DFT results

| Crystal | Space group | System | Theory | Remark | Result |
|---|---|---|---|---|---|
| gas-phase negative ion formation via e⁻ + WCl$_6$ → WCl$_5$⁻ + Cl | - | - | ωB97M-V//ωB97X-D3(BJ) | not checked against measurements | thermochemical reaction threshold ΔE(0 K) -1.72 eV |
| wurtzite aluminum nitride | P6$_3$mc | C at an interstitial site ($\mathrm{C_{i}}$), charge 0, spin 1, about Cs symmetry, nucleus: Al with 3 N at 1.86 to 1.87 Å and 1 C at 1.91 Å, 1.91 Å from the atom with the most spin, mean of 2 alike | r2SCAN on HSE06 geometries | the ground state is unsure | aluminum-27 nuclear quadrupole coupling eQV_zz/h 5.26 MHz; spin density integrated over the atom's Voronoi cell 0.079 electrons |
| the gas-phase dissociative electron attachment e⁻ + CaS → Ca + S⁻ | - | - | ωB97M-V//ωB97X-D3(BJ) | not checked against measurements | thermochemical reaction threshold ΔE(0 K) 1.15 eV |
| monoclinic gallium oxide | - | C at an interstitial site ($\mathrm{C_{i}}$), net spin 0 μB at charge +2 and 1 μB at charge +1 | DD-r2SCAN | one charge is never the lowest (negative U); from an extrapolated curve; such values missed their lab check | lattice relaxation energy in charge state +1, starting from the relaxed structure of charge state +2 1.50 eV; HR factor, q = +1, starting at the q = +2 geometry 31 |